ZrO2 with the monoclinic P21/c structure, La acceptors on 6.25% of the cation sublattice, O-site vacancies (1.56%) providing charge compensation, film constrained in plane to the (001) net of the polar phase, biaxially strained by +2%, own lowest-energy orientation, alloy modeled by one Zr30La2O63 SQS; HSE06 on r2SCAN+rVV10 geometries (remark: not checked against measurements); energy relative to the polar Pca21 film: -66.8 meV per formula unit